Calculated properties

Task: estimate the one-shot HSE06 on r2SCAN+rVV10 orbitals and geometries result for a polar o-phase (Pca21) HfO2 (011) film with 8 layers of metal ions and vacuum on both sides (Ps along c, 1×2 surface mesh, O²⁻ added to and removed from the positive and negative faces respectively, 1 each per 74 Å² cell) (remark: not checked against measurements).
Answer: E_surf (mean of both faces) 1.6 J/m^2, total energy relative to the bulk m-phase (P21/c) 533.7 meV per cation and E_rel of the parent crystal (reference: bulk monoclinic P21/c) 71.9 meV per cation

Task: estimate the one-shot HSE06 on r2SCAN+rVV10 orbitals and geometries result for a free-standing (100) film of 6 cation layers cut from polar orthorhombic (Pca21) ZrO2 (polar axis c, with 1 × (O replaced by 2 F) on each face per 26 Å² cell) (remark: not checked against measurements).
Answer: E_surf (mean of both faces, relative to the crystal and free HF and H2O at 0 K) -0.1 J/m^2, energy with respect to the bulk monoclinic (P21/c) phase and isolated HF and H2O molecules at 0 K 29.6 meV per cation, E_rel of the parent crystal (reference: bulk monoclinic P21/c) 62.4 meV per cation, ΔE_rxn per O exchanged for 2 F (clean-slab reference, HF consumed, H2O formed, negative if favored) -2.401 eV and ΔIP vs. bare film (bulk VBM reference, mean of both surfaces) 0.40 eV

Task: estimate the r2SCAN on r2SCAN+rVV10 geometries result for an unsupported (-111) nanosheet comprising 8 cationic layers of m-Hf0.5Zr0.5O2 (P21/c) (Hf and Zr ordered on alternating planes, unpassivated) (remark: not checked against measurements).
Answer: E_surf (mean of both faces) 1.2 J/m^2, total energy relative to the bulk m-phase (P21/c) 204.9 meV per cation and magnitude of the vacuum-level offset between the two faces 0.03 eV